Calculated properties

monoclinic Sc₂CoSi₂ in C2/m, #12, (010) surface plane, 5.9 Å slab; GGA-PBEsol; work function 4.0 eV
FeB in Cmcm; GGA-PBEsol; net moment 0.6 μB/atom; vs experimental value: FeB (Pnma): saturation moment per atom = 0.56 μB (extrapolated to 0 K)
monoclinic Nb₁₁Mo in C2/m, #12; HSE06; density of states within about 0.4 eV of the Fermi level 1.138 states/eV per atom
trigonal CaAg₂S₂ in P-3m1, #164; r²SCAN; hole mass (harmonic mean over directions) 0.489 m_e
trigonal Ir₂Cu₃Al₃ in P3m1, #156, (11-20) surface plane, 10.4 Å slab; LDA; work function 4.7 eV
tetragonal CaPtGeSi₂ in I4mm, #107, (100) surface plane, 12.8 Å slab; MGGAC; theoretical band gap 0.0 eV
orthorhombic Ti₅TaRu₆ in Immm, #71, (001) surface plane, 13.0 Å slab; HSE06; theoretical band gap 0.0 eV
Pt3TeS3Se2 in P3m1, neutral Te vacancy, 36-atom cell; r²SCAN+D3(BJ); density of states within about 0.4 eV of the Fermi level 0.208 states/eV per atom
tetragonal TlCuMnSe₂ in I-4m2, #119, Bi dopant on a Mn site, 1/5 substitution; GAM (remark: not the ground state; doubtful: it includes the strain energy of another functional's geometry); substitution energy 1.8 eV
Cd4ZnS5, (010) film, about 10 Å thick ({110} on the underlying cubic axes), with Se for the outermost S; HSE06; theoretical band gap 2.4 eV
orthorhombic WAl₃ in Pmm2, #25, neutral Al vacancy (site 1 of 3), in the aluminum-rich limit, using a cell of 32 atoms; rev-vdW-DF2 (remark: doubtful: it includes the strain energy of another functional's geometry); defect formation energy 1.0 eV
YAgSe2 in P-421m, (001) surface, 4.3 Å film; r²SCAN; theoretical band gap 2.7 eV
tetragonal V₃W₂Al in P4/mmm, #123, (101) surface plane, 11.7 Å slab; r²SCAN; density of states within about 0.2 eV of the Fermi level 0.865 states/eV per atom
triclinic TaNbMoS₅Se in P1, #1; rVV10; theoretical band gap 0.0 eV
tetragonal Ni₂AuCu in P4mm, #99, (110) surface plane, 5.7 Å slab; HSEsol (remark: doubtful); work function 4.6 eV
monoclinic La₂NSeF in C2/m, #12; HSE06; theoretical smallest direct gap 3.267 eV
Heusler FeCo₂Ga, Zr dopant on a Ga site, 1/8 substitution; r²SCAN; density of states within about 0.4 eV of the Fermi level 0.434 states/eV per atom; spin polarisation near the Fermi level -14.33 %; net spin moment of the cell 41.53 μB; largest spin moment on one atom 3.023 μB
cubic Cs₂PdH₆ in Fm-3m, #225; LAK; volume 20 Å³/atom
monoclinic PbN₃Cl in P2₁/m, #11; HSE06; lattice constant a 5.466 Å; lattice constant b 4.245 Å; lattice constant c 7.693 Å
orthorhombic TlCO₂H in Pnna, #52, (001) surface plane, 5.8 Å slab; r²SCAN+SOC; theoretical band gap 3.1 eV
monoclinic PtS₂Cl₂ in C2/m, #12, two-dimensional crystal, thickness of 2 layers; HISS; electron affinity 6.0 eV
orthorhombic Fe₃B in Pnma, #62, (010) surface plane, 6.5 Å slab; HSE06 (remark: doubtful); work function 3.6 eV
tetragonal K₂PdF₄ in P4/mmm, #123; optPBE-vdW; theoretical widest gap near the Fermi level 1.735 eV; theoretical gap between filled and empty levels 1.325 eV
orthorhombic Rh₃Ga in Pmmn, #59, (100) surface plane, 6.6 Å slab; HSE06; theoretical band gap 0.0 eV